Calculated properties

Compound, Symmetry, Method, Remark, Result
SiGe, Cm, DFT-LDA, doubtful: it includes the strain energy of another functional's geometry, formation energy from the elements 0.01 eV atom⁻¹
ordered Ge0.75Sn0.25, Cm, PET-OMat-S (machine-learned potential), -, bulk modulus B 49 GPa